Computed values

PET-MAD-S 1.6 (machine-learned potential) gives NbGaRb₄F₁₂ in P3̄m1, trigonal (remark: without LO-TO splitting) a top optical phonon of 667 cm-1.
DFT (LDA) gives WZr₂HfF₁₂ in R3̄m, rhombohedral (+1.5% [11̄00] uniaxial strain) a volume of 16 Å³/atom.